cation-codoped polar orthorhombic ZrO2 containing La (9.38% of cation sites) and V (9.38% of cation sites), 0 GPa, Zr26La3V3O64 quasirandom supercell, single configuration, single domain, 1-axis on the long axis, 3-axis on the polarization vector as defined from cubic fluorite by DFT (LDA) (remark: not checked against measurements; uncertain, as one strain is very soft) => piezoelectric strain coefficient d33 -0.4 pm/V, piezoelectric strain coefficient d31 -12.2 pm/V, piezoelectric strain coefficient d32 -5.2 pm/V, piezoelectric strain coefficient d15 -11.4 pm/V, piezoelectric strain coefficient d24 16.7 pm/V